DFT results

At the r²SCAN level, ScNi₂As₂ (#129) shows an absorptive part of the interband relative permittivity at 0.5 eV of 51, an absorptive part of the interband relative permittivity at 0.75 eV of 37, an absorptive part of the interband relative permittivity at 1 eV of 27, an absorptive part of the interband relative permittivity at 1.25 eV of 33, an absorptive part of the interband relative permittivity at 1.5 eV of 29 and an absorptive part of the interband relative permittivity at 2 eV of 21.
According to r2SCAN+rVV10, Na₂SrAg₂Sb₂ (#166) has a size of the Sb NMR quadrupolar coupling C_Q of 116 MHz and a Sb NQR frequency ν_NQR (highest line) of 34.8 MHz.
According to r²SCAN, Hf₂TaPd (#123) has a worst-axis ρ_0λ of 18.6 ×10⁻¹⁶ Ω m².
At the r2SCAN+rVV10 level, BaLa₂Te₃ (#71) shows a density of states at the Fermi energy including spin-orbit interaction of 0.52 per eV per atom.